Relaxed structures from a DFT study of Mg on Ir's site at the 1/2⟨110⟩ 60° dislocation in Ir (Fm-3m)

They can include metastable forms and reference structures, such as a clean host or a free molecule. Learned potentials proposed many of the starting structures, and made any amorphous part.

The defect in the dipole's cell (Ir629Mg), relaxed in PBEsol with the first 429 atoms held:
630
Lattice="41.2196 0 -0.6772 1.2199 26.5685 0.7014 0 0 8.1259" pbc="T T T"
Ir 29.19 1.041 -0.292
Ir 24.336 1.26 -0.314
Ir 26.027 3.374 -0.24
Ir 27.737 5.492 -0.171
Ir 22.82 5.698 -0.175
Ir 24.94 7.872 -0.109
Ir 20.484 8.04 -0.073
Ir 26.536 10.019 -0.053
Ir 41.806 18.627 -0.056
Ir 16.011 7.983 0.024
Ir 21.998 10.23 -0.01
Ir 28.119 12.183 -0.007
Ir 23.564 12.403 0.025
Ir 29.71 14.351 0.036
Ir 17.475 10.246 0.074
Ir 19.005 12.484 0.07
Ir 25.146 14.57 0.064
Ir 15.953 14.682 0.139
Ir 20.551 14.695 0.09
Ir 31.289 16.51 0.081
Ir 26.728 16.74 0.107
Ir 22.118 16.889 0.12
Ir 37.31 18.581 0.092
Ir 32.864 18.65 0.14
Ir 12.946 10.178 0.213
Ir 14.444 12.432 0.158
Ir 11.351 14.57 0.23
Ir 28.342 18.902 0.157
Ir 23.715 19.074 0.159
Ir 35.217 20.875 0.216
Ir 30.177 21.048 0.21
Ir 25.382 21.24 0.206
Ir 11.497 7.925 0.259
Ir 9.859 12.287 0.304
Ir 40.238 20.882 0.269
Ir 36.831 23.016 0.337
Ir 31.897 23.159 0.285
Ir 27.056 23.379 0.269
Ir 28.732 25.497 0.338
Ir 23.893 25.694 0.313
Ir 8.376 9.992 0.387
Ir 6.76 14.384 0.36
Ir 3.665 16.476 0.445
Ir 33.594 25.281 0.363
Ir 41.779 23.073 0.463
Ir 7.292 1.122 0.678
Ir 8.803 3.365 0.669
Ir 10.305 5.602 0.677
Ir 12.145 1.304 0.775
Ir 17.028 1.386 0.948
Ir 13.699 3.519 0.879
Ir 21.9 1.357 1.022
Ir 18.641 3.585 1.041
Ir 26.766 1.15 1.052
Ir 28.447 3.265 1.122
Ir 23.597 3.489 1.104
Ir 15.245 5.711 1.092
Ir 25.317 5.599 1.183
Ir 20.22 5.746 1.175
Ir 27.206 7.746 1.238
Ir 18.258 8.008 1.315
Ir 22.705 7.995 1.259
Ir 24.265 10.141 1.319
Ir 3.972 20.985 1.343
Ir 19.733 10.259 1.379
Ir 25.842 12.299 1.363
Ir 21.284 12.469 1.398
Ir 27.432 14.466 1.405
Ir 22.851 14.649 1.43
Ir 39.549 18.618 1.397
Ir 5.482 23.209 1.39
Ir 6.988 25.452 1.382
Ir 13.752 7.978 1.495
Ir 15.216 10.219 1.49
Ir 16.726 12.467 1.462
Ir 13.652 14.636 1.533
Ir 18.251 14.704 1.465
Ir 29.015 16.632 1.451
Ir 24.428 16.827 1.468
Ir 15.171 16.891 1.512
Ir 19.802 16.921 1.481
Ir 35.088 18.574 1.476
Ir 30.62 18.785 1.506
Ir 12.038 19.034 1.535
Ir 26.037 19 1.513
Ir 16.707 19.131 1.51
Ir 21.382 19.122 1.511
Ir 8.789 21.141 1.481
Ir 13.537 21.285 1.504
Ir 18.272 21.353 1.531
Ir 10.291 23.387 1.456
Ir 15.081 23.522 1.514
Ir 11.82 25.629 1.454
Ir 12.154 12.372 1.579
Ir 9.054 14.484 1.645
Ir 10.546 16.768 1.584
Ir 7.398 18.868 1.626
Ir 32.638 20.94 1.566
Ir 37.769 20.859 1.583
Ir 27.77 21.151 1.564
Ir 23.007 21.306 1.554
Ir 29.471 23.274 1.63
Ir 24.653 23.467 1.613
Ir 19.867 23.557 1.579
Ir 16.652 25.742 1.564
Ir 21.483 25.749 1.647
Ir 9.222 7.81 1.74
Ir 10.664 10.097 1.656
Ir 7.565 12.187 1.735
Ir 5.95 16.577 1.71
Ir 39.316 23.04 1.737
Ir 34.341 23.053 1.656
Ir 31.159 25.386 1.703
Ir 26.309 25.604 1.682
Ir 2.84 18.652 1.851
Ir 9.719 1.218 2.072
Ir 11.224 3.461 2.081
Ir 14.583 1.353 2.225
Ir 19.468 1.397 2.347
Ir 16.165 3.555 2.34
Ir 12.782 5.647 2.277
Ir 29.19 1.041 2.416
Ir 24.336 1.26 2.395
Ir 21.138 3.581 2.435
Ir 1.477 20.935 2.418
Ir 26.027 3.374 2.469
Ir 27.737 5.492 2.538
Ir 17.706 5.741 2.507
Ir 22.82 5.698 2.534
Ir 24.94 7.872 2.6
Ir 20.484 8.04 2.636
Ir 16.011 7.983 2.732
Ir 26.536 10.019 2.656
Ir 21.998 10.23 2.698
Ir 28.119 12.183 2.702
Ir 23.564 12.403 2.733
Ir 29.71 14.351 2.745
Ir 41.806 18.627 2.653
Ir 3.046 23.114 2.665
Ir 17.475 10.246 2.783
Ir 19.005 12.484 2.778
Ir 25.146 14.57 2.772
Ir 15.953 14.682 2.848
Ir 20.551 14.695 2.799
Ir 31.289 16.51 2.79
Ir 26.728 16.74 2.816
Ir 17.486 16.921 2.847
Ir 22.118 16.889 2.828
Ir 37.31 18.581 2.8
Ir 32.864 18.65 2.849
Ir 6.395 21.055 2.807
Ir 11.166 21.22 2.848
Ir 7.888 23.301 2.78
Ir 12.688 23.464 2.837
Ir 9.407 25.544 2.772
Ir 12.946 10.178 2.922
Ir 14.444 12.432 2.867
Ir 11.351 14.57 2.938
Ir 12.857 16.839 2.896
Ir 28.342 18.902 2.866
Ir 9.711 18.96 2.923
Ir 14.371 19.093 2.871
Ir 19.045 19.142 2.863
Ir 23.715 19.074 2.867
Ir 35.217 20.875 2.925
Ir 30.177 21.048 2.919
Ir 25.382 21.24 2.915
Ir 15.905 21.333 2.87
Ir 20.639 21.343 2.898
Ir 17.475 23.554 2.904
Ir 14.233 25.7 2.857
Ir 11.497 7.925 2.968
Ir 9.859 12.287 3.013
Ir 8.244 16.68 2.993
Ir 40.238 20.882 2.977
Ir 36.831 23.016 3.045
Ir 31.897 23.159 2.993
Ir 27.056 23.379 2.977
Ir 22.258 23.529 2.953
Ir 28.732 25.497 3.046
Ir 23.893 25.694 3.022
Ir 19.07 25.762 2.969
Ir 8.376 9.992 3.096
Ir 6.76 14.384 3.069
Ir 5.106 18.754 3.079
Ir 33.594 25.281 3.072
Ir 3.665 16.476 3.154
Ir 41.779 23.073 3.171
Ir 7.292 1.122 3.386
Ir 8.803 3.365 3.377
Ir 10.305 5.602 3.386
Ir 12.145 1.304 3.484
Ir 13.699 3.519 3.587
Ir 17.028 1.386 3.657
Ir 21.9 1.357 3.731
Ir 18.641 3.585 3.749
Ir 26.766 1.15 3.761
Ir 28.447 3.265 3.831
Ir 23.597 3.489 3.813
Ir 15.245 5.711 3.801
Ir 25.317 5.599 3.892
Ir 20.22 5.746 3.883
Ir 27.206 7.746 3.947
Ir 18.258 8.008 4.023
Ir 22.705 7.995 3.968
Ir 24.265 10.141 4.028
Ir 19.733 10.259 4.088
Ir 25.842 12.299 4.071
Ir 21.284 12.469 4.106
Ir 27.432 14.466 4.114
Ir 22.851 14.649 4.139
Ir 39.549 18.618 4.106
Ir 3.972 20.985 4.051
Ir 5.482 23.209 4.098
Ir 6.988 25.452 4.091
Ir 13.752 7.978 4.203
Ir 15.216 10.219 4.199
Ir 16.726 12.467 4.17
Ir 13.652 14.636 4.241
Ir 18.251 14.704 4.174
Ir 29.015 16.632 4.16
Ir 24.428 16.827 4.177
Ir 15.171 16.891 4.221
Ir 19.802 16.921 4.19
Ir 35.088 18.574 4.184
Ir 30.62 18.785 4.215
Ir 12.038 19.034 4.244
Ir 26.037 19 4.222
Ir 16.707 19.132 4.218
Ir 21.382 19.122 4.219
Ir 8.789 21.141 4.19
Ir 13.537 21.285 4.213
Ir 18.272 21.353 4.239
Ir 10.291 23.387 4.164
Ir 15.081 23.522 4.222
Ir 11.82 25.629 4.163
Ir 12.154 12.372 4.288
Ir 10.546 16.768 4.292
Ir 7.398 18.868 4.335
Ir 32.638 20.94 4.275
Ir 37.769 20.859 4.292
Ir 27.77 21.151 4.273
Ir 23.007 21.306 4.263
Ir 29.471 23.274 4.339
Ir 24.653 23.467 4.322
Ir 19.867 23.557 4.287
Ir 16.652 25.742 4.273
Ir 9.222 7.81 4.449
Ir 10.664 10.097 4.365
Ir 7.565 12.187 4.444
Ir 9.054 14.484 4.353
Ir 5.95 16.577 4.419
Ir 39.316 23.04 4.446
Ir 34.341 23.053 4.365
Ir 31.159 25.386 4.411
Ir 26.309 25.604 4.39
Ir 21.483 25.749 4.355
Ir 2.84 18.652 4.56
Ir 9.719 1.218 4.78
Ir 11.224 3.461 4.79
Ir 14.583 1.353 4.933
Ir 16.165 3.555 5.048
Ir 12.782 5.647 4.985
Ir 29.19 1.041 5.125
Ir 24.336 1.26 5.103
Ir 19.468 1.397 5.056
Ir 21.138 3.581 5.144
Ir 1.477 20.935 5.127
Ir 26.027 3.374 5.178
Ir 27.737 5.492 5.246
Ir 17.706 5.741 5.216
Ir 22.82 5.698 5.243
Ir 24.94 7.872 5.308
Ir 20.484 8.04 5.344
Ir 16.011 7.983 5.441
Ir 26.536 10.019 5.365
Ir 21.998 10.23 5.407
Ir 28.119 12.183 5.411
Ir 23.564 12.403 5.442
Ir 41.806 18.627 5.361
Ir 3.046 23.114 5.374
Ir 17.475 10.246 5.492
Ir 19.005 12.484 5.487
Ir 29.71 14.351 5.454
Ir 25.146 14.57 5.481
Ir 20.551 14.695 5.508
Ir 31.289 16.51 5.499
Ir 26.728 16.74 5.525
Ir 22.118 16.889 5.537
Ir 37.31 18.581 5.509
Ir 6.395 21.055 5.516
Ir 7.888 23.301 5.489
Ir 12.688 23.464 5.546
Ir 9.407 25.544 5.481
Ir 12.946 10.178 5.63
Ir 14.444 12.432 5.576
Ir 11.351 14.57 5.647
Ir 15.953 14.682 5.556
Ir 12.857 16.839 5.605
Ir 17.486 16.921 5.556
Ir 32.864 18.65 5.557
Ir 28.342 18.902 5.574
Ir 9.711 18.96 5.631
Ir 14.371 19.093 5.58
Ir 19.045 19.142 5.572
Ir 23.715 19.074 5.576
Ir 35.217 20.875 5.634
Ir 30.177 21.048 5.628
Ir 11.166 21.22 5.557
Ir 25.382 21.24 5.623
Ir 15.905 21.333 5.579
Ir 20.639 21.343 5.607
Ir 17.475 23.554 5.613
Ir 14.233 25.7 5.565
Ir 11.497 7.925 5.676
Ir 9.859 12.287 5.722
Ir 8.244 16.68 5.702
Ir 40.238 20.882 5.686
Ir 31.897 23.159 5.702
Ir 27.056 23.379 5.686
Ir 22.258 23.529 5.662
Ir 23.893 25.694 5.73
Ir 19.07 25.762 5.678
Ir 8.376 9.992 5.804
Ir 6.76 14.384 5.778
Ir 5.106 18.754 5.788
Ir 36.831 23.016 5.754
Ir 33.594 25.281 5.78
Ir 28.732 25.497 5.755
Ir 3.665 16.476 5.862
Ir 41.779 23.073 5.88
Ir 7.292 1.122 6.095
Ir 8.803 3.365 6.086
Ir 10.305 5.602 6.094
Ir 12.145 1.304 6.192
Ir 13.699 3.519 6.296
Ir 17.028 1.386 6.366
Ir 21.9 1.357 6.439
Ir 26.766 1.15 6.47
Ir 28.447 3.265 6.539
Ir 23.597 3.489 6.521
Ir 18.641 3.585 6.458
Ir 15.245 5.711 6.509
Ir 25.317 5.599 6.6
Ir 20.22 5.746 6.592
Ir 27.206 7.746 6.655
Ir 18.258 8.008 6.732
Ir 22.705 7.995 6.677
Ir 24.265 10.141 6.737
Ir 19.733 10.259 6.796
Ir 25.842 12.299 6.78
Ir 21.284 12.469 6.815
Ir 27.432 14.466 6.823
Ir 22.851 14.649 6.848
Ir 39.549 18.618 6.814
Ir 3.972 20.985 6.76
Ir 5.482 23.209 6.807
Ir 6.988 25.452 6.799
Ir 13.752 7.978 6.912
Ir 15.216 10.219 6.908
Ir 16.726 12.467 6.879
Ir 18.251 14.704 6.882
Ir 29.015 16.632 6.869
Ir 24.428 16.827 6.886
Ir 15.171 16.891 6.929
Ir 19.802 16.921 6.899
Ir 35.088 18.574 6.893
Ir 30.62 18.785 6.923
Ir 26.037 19 6.931
Ir 16.707 19.132 6.927
Ir 21.382 19.122 6.928
Ir 8.789 21.141 6.899
Ir 13.537 21.285 6.922
Ir 18.272 21.353 6.948
Ir 10.291 23.387 6.873
Ir 15.081 23.522 6.931
Ir 11.82 25.629 6.871
Ir 12.154 12.372 6.997
Ir 13.652 14.636 6.95
Ir 10.546 16.768 7.001
Ir 7.398 18.868 7.043
Ir 12.038 19.034 6.952
Ir 32.638 20.94 6.983
Ir 37.769 20.859 7.001
Ir 27.77 21.151 6.981
Ir 23.007 21.306 6.971
Ir 29.471 23.274 7.048
Ir 24.653 23.467 7.03
Ir 19.867 23.557 6.996
Ir 16.652 25.742 6.982
Ir 10.664 10.097 7.074
Ir 9.054 14.484 7.062
Ir 5.95 16.577 7.128
Ir 34.341 23.053 7.074
Ir 31.159 25.386 7.12
Ir 26.309 25.604 7.099
Ir 21.483 25.749 7.064
Ir 9.222 7.81 7.158
Ir 7.565 12.187 7.153
Ir 39.316 23.04 7.155
Ir 2.84 18.652 7.269
Ir 9.719 1.218 7.489
Ir 11.224 3.461 7.498
Ir 14.583 1.353 7.642
Ir 12.782 5.647 7.694
Ir 19.468 1.397 7.765
Ir 16.165 3.555 7.757
Ir 1.477 20.935 7.836
Ir 21.138 3.581 7.852
Ir 17.706 5.741 7.925
Ir 3.046 23.114 8.083
Ir 6.395 21.055 8.225
Ir 7.888 23.301 8.198
Ir 9.407 25.544 8.19
Ir 12.857 16.839 8.313
Ir 17.486 16.921 8.265
Ir 9.711 18.96 8.34
Ir 14.371 19.093 8.289
Ir 19.045 19.142 8.28
Ir 11.166 21.22 8.266
Ir 15.905 21.333 8.287
Ir 20.639 21.343 8.316
Ir 12.688 23.464 8.254
Ir 17.475 23.554 8.321
Ir 14.233 25.7 8.274
Ir 8.244 16.68 8.411
Ir 22.258 23.529 8.371
Ir 19.07 25.762 8.387
Ir 5.106 18.754 8.497
Ir 34.024 0.877 -0.261
Ir 38.847 0.855 -0.192
Ir 35.63 3.044 -0.195
Ir 30.853 3.169 -0.224
Ir 32.512 5.323 -0.164
Ir 40.427 3.067 -0.131
Ir 37.234 5.237 -0.144
Ir 34.147 7.498 -0.118
Mg 38.82 7.462 -0.114
Ir 29.501 7.639 -0.12
Ir 35.746 9.684 -0.086
Ir 40.375 9.717 -0.11
Ir 31.114 9.809 -0.073
Ir 37.293 11.902 -0.063
Ir 38.825 14.129 -0.053
Ir 40.341 16.378 -0.073
Ir 32.692 11.983 -0.032
Ir 34.265 14.156 0.004
Ir 35.823 16.353 0.028
Ir 5.27 12.091 0.448
Ir 38.461 25.213 0.425
Ir 2.273 7.55 0.545
Ir 6.922 7.705 0.469
Ir 3.772 9.81 0.504
Ir 2.17 14.206 0.518
Ir 2.462 0.95 0.603
Ir 3.997 3.19 0.607
Ir 0.748 5.31 0.563
Ir 5.505 5.436 0.586
Ir 0.677 11.965 0.553
Ir 36.431 0.843 1.12
Ir 31.607 0.941 1.074
Ir 33.248 3.096 1.144
Ir 38.035 3.048 1.186
Ir 39.618 5.249 1.231
Ir 34.881 5.274 1.199
Ir 30.13 5.397 1.186
Ir 36.471 7.469 1.242
Ir 41.17 7.498 1.237
Ir 31.814 7.557 1.234
Ir 33.422 9.736 1.276
Ir 38.047 9.696 1.265
Ir 28.818 9.904 1.289
Ir 34.993 11.922 1.309
Ir 39.59 11.913 1.266
Ir 30.401 12.074 1.334
Ir 36.545 14.127 1.334
Ir 41.104 14.163 1.257
Ir 38.083 16.354 1.339
Ir 2.13 25.277 1.271
Ir 31.986 14.239 1.376
Ir 33.557 16.403 1.414
Ir 36.025 25.218 1.743
Ir 6.079 9.895 1.807
Ir 4.466 14.288 1.794
Ir 40.906 25.24 1.844
Ir 0.05 0.881 1.904
Ir 1.6 3.12 1.933
Ir 3.129 5.363 1.928
Ir 4.607 7.619 1.87
Ir 1.462 9.746 1.895
Ir 2.974 12.012 1.861
Ir 1.387 16.411 1.887
Ir 4.875 1.031 1.997
Ir 6.399 3.274 1.99
Ir 7.892 5.522 1.959
Ir 34.019 0.873 2.447
Ir 38.846 0.851 2.516
Ir 35.644 3.057 2.514
Ir 30.853 3.169 2.485
Ir 32.507 5.32 2.545
Ir 40.435 3.057 2.58
Ir 37.256 5.266 2.557
Ir 34.136 7.5 2.594
Ir 38.822 7.469 2.593
Ir 29.502 7.64 2.591
Ir 35.737 9.691 2.627
Ir 40.36 9.689 2.589
Ir 31.113 9.81 2.636
Ir 40.341 16.379 2.635
Ir 37.288 11.914 2.651
Ir 32.692 11.983 2.675
Ir 38.826 14.135 2.655
Ir 34.265 14.158 2.712
Ir 35.823 16.352 2.739
Ir 4.558 25.356 2.693
Ir 38.461 25.212 3.134
Ir 6.921 7.704 3.178
Ir 3.776 9.814 3.211
Ir 5.271 12.092 3.157
Ir 2.172 14.211 3.226
Ir 2.464 0.948 3.312
Ir 3.997 3.19 3.314
Ir 0.757 5.303 3.274
Ir 5.508 5.436 3.295
Ir 2.285 7.549 3.255
Ir 0.67 11.95 3.26
Ir 36.432 0.847 3.828
Ir 31.608 0.942 3.783
Ir 33.252 3.097 3.852
Ir 38.035 3.051 3.895
Ir 34.882 5.276 3.908
Ir 39.615 5.265 3.936
Ir 30.128 5.397 3.894
Ir 36.486 7.471 3.947
Ir 41.156 7.494 3.944
Ir 31.829 7.557 3.943
Ir 33.418 9.741 3.985
Ir 38.05 9.68 3.969
Ir 28.819 9.905 3.998
Ir 34.987 11.924 4.018
Ir 39.59 11.91 3.974
Ir 30.401 12.074 4.043
Ir 36.548 14.112 4.043
Ir 41.104 14.159 3.964
Ir 38.083 16.355 4.047
Ir 2.132 25.277 3.981
Ir 31.986 14.239 4.084
Ir 33.557 16.403 4.123
Ir 6.081 9.894 4.516
Ir 4.466 14.287 4.503
Ir 36.026 25.218 4.452
Ir 0.043 0.896 4.612
Ir 1.607 3.118 4.642
Ir 3.134 5.358 4.637
Ir 4.592 7.618 4.581
Ir 1.458 9.745 4.604
Ir 2.971 12.011 4.569
Ir 1.386 16.411 4.596
Ir 40.909 25.239 4.552
Ir 4.876 1.031 4.705
Ir 6.4 3.274 4.699
Ir 7.891 5.521 4.667
Ir 34.019 0.873 5.154
Ir 38.845 0.851 5.225
Ir 35.644 3.058 5.225
Ir 30.853 3.169 5.194
Ir 40.434 3.057 5.283
Ir 32.506 5.32 5.254
Ir 37.256 5.265 5.285
Ir 34.137 7.499 5.297
Ir 38.822 7.467 5.303
Ir 29.502 7.64 5.296
Ir 35.738 9.69 5.33
Ir 40.359 9.689 5.317
Ir 31.113 9.81 5.345
Ir 40.341 16.379 5.344
Ir 37.289 11.912 5.352
Ir 32.692 11.983 5.386
Ir 38.825 14.136 5.365
Ir 34.265 14.158 5.421
Ir 35.823 16.352 5.444
Ir 4.558 25.357 5.402
Ir 38.461 25.212 5.842
Ir 6.921 7.704 5.884
Ir 3.775 9.814 5.921
Ir 5.271 12.091 5.865
Ir 2.172 14.211 5.933
Ir 2.464 0.948 6.021
Ir 3.996 3.19 6.025
Ir 0.758 5.303 5.978
Ir 5.507 5.435 6.004
Ir 2.285 7.549 5.957
Ir 0.67 11.951 5.972
Ir 36.431 0.843 6.535
Ir 31.607 0.941 6.491
Ir 38.035 3.048 6.605
Ir 33.247 3.096 6.559
Ir 39.619 5.247 6.639
Ir 34.88 5.274 6.617
Ir 30.13 5.397 6.603
Ir 41.171 7.497 6.648
Ir 36.472 7.467 6.652
Ir 31.814 7.557 6.653
Ir 33.423 9.736 6.694
Ir 38.05 9.693 6.677
Ir 28.818 9.904 6.707
Ir 34.993 11.922 6.727
Ir 39.59 11.913 6.684
Ir 41.104 14.164 6.671
Ir 2.13 25.277 6.687
Ir 30.401 12.073 6.752
Ir 36.545 14.127 6.754
Ir 31.986 14.239 6.793
Ir 33.557 16.403 6.831
Ir 38.083 16.354 6.756
Ir 6.079 9.895 7.224
Ir 4.466 14.288 7.212
Ir 36.025 25.217 7.16
Ir 0.051 0.882 7.322
Ir 3.129 5.363 7.345
Ir 4.607 7.619 7.289
Ir 1.461 9.746 7.313
Ir 2.974 12.012 7.276
Ir 1.386 16.411 7.305
Ir 40.906 25.24 7.261
Ir 4.875 1.031 7.414
Ir 1.6 3.12 7.351
Ir 6.399 3.274 7.407
Ir 7.892 5.521 7.376
Ir 4.558 25.356 8.111
